Q: What does r2SCAN+rVV10 with HSE06 band edges give for a SrSe(100)/ScAlCO(01-12) heterostructure?
A: The valence offset (film less substrate) is -1.85 eV and the conduction offset (film less substrate) is -0.07 eV.

Task: estimate the r2SCAN+rVV10 result for TiSi$_{2}$(111) [Fddd] on an AlInP$_{2}$(100) [zincblende (110)] substrate.
Answer: shortest distance across 2.26 Å and interface dipole -0.01 eV

Task: estimate the r2SCAN with HSE06 band edges result for an Au$_{5}$Sn contact on AlN(10-10) (remark: this method failed its lab check).
Answer: electron barrier 2.89 eV and hole barrier 2.72 eV

Task: estimate the r2SCAN+rVV10 with HSE06 band edges result for MnPt(110) on BiF$_{3}$(101) (remark: this method failed a lab check: a barrier's change between two metals on one substrate).
Answer: hole barrier 4.06 eV

Q: What does r2SCAN+rVV10 with HSE06 band edges give for I4/mmm VNi3(112) on Pnna SnWO4(110) (remark: this method failed a lab check: a barrier's change between two metals on one substrate)?
A: The electron barrier is 0.30 eV and the hole barrier is 1.47 eV.

Q: What does r2SCAN with HSE06 band edges give for crystalline NiRh in contact with a-ZrO$_{2}$, with 4.5 interfacial O atoms per nm² (remark: a learned potential made the glass; doubtful)?
A: The hole barrier is 2.623 eV.

Task: estimate the DFT-HSE06 result for (11-21)-oriented Er$_{3}$Si$_{5}$ contact on (001)-oriented silicon, with arsenic substituted for silicon at the interface (1.69×10¹⁴ per cm²) (remark: a lone dopant may differ; an idealized interface; the same calculation in r2SCAN failed its lab check).
Answer: electron barrier 0.71 eV and hole barrier 0.44 eV

Q: What does r2SCAN+rVV10 give for I41/amd Sn(100) on P-3m1 Cs2PtC2(10-10) (remark: this method failed a lab check: work of separation)?
A: The work of separation is 0.37 J/m².

Q: What does r2SCAN+rVV10 give for Pd(001) on top of Sr-ended SrVO$_{3}$(001) (cubic perovskite structure)?
A: The work of separation is 1.45 J/m², the work of adhesion (at most twice the metal's surface energy) is 1.45 J/m², the contact angle is 108 degrees and the spacing is 2.82 Å.

Q: What does r2SCAN+rVV10 give for ZrIr$_{3}$(110) on a RuSi(110) substrate (remark: this method failed a lab check: work of separation)?
A: The work of separation is 5.19 J/m².

Task: estimate the r2SCAN+rVV10 result for Pm-3m HoMg(100) on P-31c Ti3O(0001).
Answer: work of separation 2.88 J/m², shortest distance across 2.81 Å and contact potential -1.65 eV

Task: estimate the r2SCAN+rVV10 result for Fm-3m Pd(110) on P4/mcc NbTe4(110).
Answer: work of separation 2.50 J/m², shortest distance across 2.51 Å and contact potential 0.91 eV